compound; symmetry; method; formation energy from the elements [eV per atom]
Ba₄Mn₃O₁₀B; Amm2, #38; r²SCAN+U; -2.7
CsTbC₂O₆; C2/c, #15; r2SCAN; -2.3
AlNaTe₂; I4̄2d, #122; r²SCAN+rVV10; -0.8
Fe₅Y; F4̄3m, #216; r2SCAN; 0.1
MoNa₃KO₅; C2/m, #12; r2SCAN; -2.1
C11H12Cl2; P-1; r²SCAN+rVV10; -0.1
Zn₆PtNiSr₂; Fm3̄m, #225; r2SCAN; -0.3
KSO₂Cl; P2₁, #4; r2SCAN; -1.5